DFT results

Mg2Cd4SeSTe4 (space group Cm) by MS-PBEl → E$_{form}$ -0.7 eV atom⁻¹
Ti3AlCN (space group P-3m1) by GGA-PBEsol → E$_{form}$ -1.2 eV atom⁻¹
Pb$_2$SrK$_2$Se$_4$ (space group C2/m, no. 12) by r²SCAN → E$_{form}$ -1.2 eV atom⁻¹
Sn$_2$HfS$_4$Se$_2$ (space group Cm, no. 8) by r2SCAN+D3(BJ) → E$_{form}$ -0.9 eV atom⁻¹
MoSnS$_2$Se$_2$ (space group P3m1, no. 156) by rVV10 → E$_{form}$ -0.4 eV atom⁻¹
ZnAu$_3$ (space group P4/mmm, no. 123) by PET-OMAD-S (machine-learned potential) → E$_{form}$ -0.1 eV atom⁻¹
Ge$_7$S$_5$SeTe (space group R3m, no. 160) by HSE → E$_{form}$ -0.1 eV atom⁻¹
ZrSn3S3Se5 (space group P3m1) by DFT-LDA → E$_{form}$ -0.7 eV atom⁻¹
Ni$_4$BaO$_8$ (space group R$\bar{3}$m, no. 166) by r2SCAN-L (remark: doubtful: it includes the strain energy of another functional's geometry) → E$_{form}$ -1.4 eV atom⁻¹
LuNaK$_2$F$_6$ (space group I4/m, no. 87) by HSE → E$_{form}$ -3.4 eV atom⁻¹
NiAsS4 (space group C2/m) by rev-vdW-DF2 (remark: doubtful: it includes the strain energy of another functional's geometry) → E$_{form}$ -0.2 eV atom⁻¹
InAl3PSb3 (space group Pmm2) by PET-OMat-S (machine-learned potential) → E$_{form}$ -0.2 eV atom⁻¹
ordered PbSe$_{0.5}$S$_{0.5}$ (space group C2/m, no. 12) by GGA-PBEsol → E$_{form}$ -0.5 eV atom⁻¹
InAl2GaN2Sb2 (space group Pm) by r2SCAN+D3(BJ)+SOC → E$_{form}$ -0.3 eV atom⁻¹
Mg$_4$P$_6$As$_{12}$S (space group I$\bar{4}$3m, no. 217) by r²SCAN → E$_{form}$ 0.0 eV atom⁻¹
AuInSn2 (space group P4mm) by GGA-PBEsol → E$_{form}$ -0.1 eV atom⁻¹